Simulation summary

We ran r²SCAN on the neutral fluorine vacancy (V_F) in MoKCs₂F₆ (space group No. 225) (30-atom supercell, elemental reference states) and found that its E_form is 5.81 eV.
When the neutral indium vacancy (V_In) (next to 3 S) in In₆Se₃S₂ (space group No. 12) (33-atom supercell, elemental reference states) is calculated with HSE (remark: doubtful: it includes the strain energy of another functional's geometry), the E_form is 0.28 eV.
When the neutral aluminum vacancy (V_Al) (next to 10 Al and 4 Cr) in Al₂Cr (space group No. 63) (Cr-rich environment, 48 atoms per supercell) is calculated with PET-OMat-S (machine-learned potential) (remark: doubtful: it relaxed to a cell whose proportions differ from the given one's by over 8%), the E_form is 1.37 eV.
When the neutral platinum vacancy (V_Pt) (site 2 of 3) in Pt₈Sc₂As (space group No. 123) (33-atom supercell, elemental reference states) is calculated with SevenNet-l3i5 (machine-learned potential), the E_form is 1.46 eV.